Calculated properties

At the TASK level, an O vacancy in the near-interface region of crystalline monoclinic HfO2(001) on amorphous SiO2 (interface 1, depth 3.4 Å into a-SiO2, 2 silicon neighbors) (remark: one site in one model; shallow levels aren't counted) shows a lowest-energy charge state with the Fermi level at the valence-band maximum of monoclinic HfO2 of 2 e and a thermodynamically stable charge q with EF at EC of monoclinic HfO2 of 0.00 e.